DFT results

Formula & Symmetry & Method & Remark & Alloy formation enthalpy from the Cc parent compounds GeSiO$_4$ and SnSiO$_4$ [meV atom⁻¹] \\
\hline
SnGeSi$_2$O$_8$ & P1 & SCAN & doubtful: it includes the strain energy of another functional's geometry & -1.666 \\